Computed values

crystal & symmetry & functional & result \\
\hline
Mg3Ga3N5 & #166 & HSE06 & calculated smallest direct band-gap energy Eg,dir 1.33 eV; calculated Eg^SOC 1.32 eV; theoretical density 4.49 g/cm³; decomposition energy ΔEd (compound minus competing phases) 86 meV per atom \\
CuGe2N3 & Cmc21 & HSE06 & calculated smallest direct band-gap energy Eg,dir 1.63 eV; calculated Eg^SOC 1.42 eV \\